(100) IrCs₂Cl₄Br₂ surface (I4/mmm), 14.8 Å thick layer by LDA => net magnetic moment 0.11 μB per atom